- Ti3Ta3Al2C4 [P-3m1]: LDA density of states within about 0.4 eV of the Fermi energy 0.295 states/eV per atom